A neutral vacancy on the Pt sublattice (4-fold site) in Y₂Pt₃AlSi₄ (yttrium platinum aluminum silicide) (space group P4̄m2, No. 115) (30-atom supercell) was studied in DFT-r2SCAN, where its density of states within about 0.4 eV of the Fermi level equals 0.287 states/eV per atom.
Within HSE12s, P on the As site in Sc₈As₃SeS₄ (space group R3̄m, No. 166) (site fraction 1/6) is found to have a density of states within about 0.4 eV of the Fermi level of 0.339 states/eV per atom.
A neutral Mg vacancy in MgTi2Rh3 (space group P4/mmm) (24-atom cell) was studied in optB86b-vdW, where its density of states within about 0.4 eV of the Fermi level equals 0.731 states/eV per atom.
the Ti-Fe-Au compound Ti₉FeAu₁₇ (space group I4mm, No. 107) was studied in DFT-HSE06, where its density of states within about 0.4 eV of the Fermi level equals 0.290 states/eV per atom.
L1₂-ordered Pt₃Ag was studied in DFT-PBEsol, where its density of states within about 0.4 eV of the Fermi level equals 0.873 states/eV per atom.
Within DFT-r2SCAN, a neutral In-on-Al antisite in In₂AlPAs₂ (space group P3̄m1, No. 164) (24-atom supercell) is found to have a density of states within about 0.4 eV of the Fermi level of 0.408 states/eV per atom.
Within DFT-HSE06, Cl on the Se site in ordered ScSe₀.₅S₀.₅ (space group P6₃/mmc, No. 194) (site fraction 1/8) is found to have a density of states within about 0.4 eV of the Fermi level of 0.332 states/eV per atom.
Ti on the vanadium site in Nb-V-Fe compound NbVFe₂ (space group P4/mmm, No. 123) (site fraction 1/8) was studied in DFT-PBEsol (remark: doubtful: it relaxed to a cell whose proportions differ from the given one's by over 8%), where its density of states within about 0.4 eV of the Fermi level equals 0.951 states/eV per atom, its spin polarisation near the Fermi level equals -5.10 %, its net spin moment of the cell equals 4.131 μB and its largest spin moment on one atom equals 0.309 μB.
Si on the Al site (site 3 of 5) in Sr-Mg-Al compound Sr₂MgAl₇ (space group P4̄m2, No. 115) (site fraction 1/28) was studied in DFT (LDA), where its density of states within about 0.4 eV of the Fermi level equals 0.292 states/eV per atom.
Within DFT-PBEsol, P on the C site in HfNb₂CN₂ (space group I4mm, No. 107) (site fraction 1/5) is found to have a density of states within about 0.4 eV of the Fermi level of 0.328 states/eV per atom.
As substituting for Sb (4-fold site) in BaPd2Sb2 (space group P4/nmm) (1 in 12) was studied in mBEEF, where its density of states within about 0.4 eV of the Fermi level equals 0.501 states/eV per atom.
Ge on the Al site in ordered W₁.₅Mo₁.₅Al (space group R32, No. 155) (site fraction 1/8) was studied in DFT-PBEsol, where its density of states within about 0.4 eV of the Fermi level equals 0.428 states/eV per atom.
A neutral vacancy on the Zn sublattice in ordered Mg₀.₈₇₅Zn₀.₁₂₅ (space group P6̄m2, No. 187) (48-atom supercell) was studied in DFT-HSE06 (remark: doubtful), where its density of states within about 0.4 eV of the Fermi level equals 0.284 states/eV per atom.
Within DFT (LDA), Pb on the Al site (8-fold site) in Mn-Ir-Al compound MnIr₂Al₃ (space group P4/mmm, No. 123) (site fraction 1/12) is found to have a density of states within about 0.4 eV of the Fermi level of 0.382 states/eV per atom, a spin polarisation near the Fermi level of -23.38 %, a net spin moment of the cell of 9.291 μB and a largest spin moment on one atom of 2.274 μB.
Within HISS, Ni2In2Bi (space group P3m1) is found to have a density of states within about 0.4 eV of the Fermi level of 0.348 states/eV per atom.
Neutral interstitial H in Y₆Al₂N (yttrium aluminum nitride) (space group Fm3̄m, No. 225) (36-atom supercell) was studied in r2SCAN+D3(BJ), where its density of states within about 0.4 eV of the Fermi level equals 0.751 states/eV per atom.
Within DFT-r2SCAN, Ag on the Cu site in Zr-Ni-Cu-Al compound Zr₃NiCu₂Al₃ (space group P31m, No. 157) (site fraction 1/6) is found to have a density of states within about 0.4 eV of the Fermi level of 0.522 states/eV per atom.
Mo on the Ru site in L21 NbRu₂Al (site fraction 1/16) was studied in DFT-r2SCAN, where its density of states within about 0.4 eV of the Fermi level equals 0.367 states/eV per atom.
Within HSE06+D3(BJ), Te on the Se site (site 8 of 8) in TaW₂MoSe₈ (tantalum tungsten molybdenum selenide) (space group Cm, No. 8) (Te doping level: 3.12%) is found to have a density of states within about 0.4 eV of the Fermi level of 0.158 states/eV per atom.
Within r2SCAN-L, a neutral native La interstitial in LaCuAuGe₂ (lanthanum copper gold germanide) (space group I4̄m2, No. 119) (25-atom supercell) is found to have a density of states within about 0.4 eV of the Fermi level of 0.327 states/eV per atom.
Within DFT-HSE06, Ni on the Cu site (site 2 of 3) in η2-AlCu (site fraction 1/15) is found to have a density of states within about 0.4 eV of the Fermi level of 0.166 states/eV per atom.
the Y-Rh-Bi compound YRhBi₂ (space group P4/nmm, No. 129) was studied in DFT-PBEsol, where its density of states within about 0.4 eV of the Fermi level equals 0.641 states/eV per atom.
Within DFT-HSE06, a neutral native N interstitial in Zr₆NO₂ (space group Pnnm, No. 58) (36-atom supercell) is found to have a density of states within about 0.4 eV of the Fermi level of 0.357 states/eV per atom.
Within DFT (LDA), TiNiSb (titanium nickel antimonide) (space group F4̄3m, No. 216) is found to have a density of states within about 0.4 eV of the Fermi level of 1.328 states/eV per atom.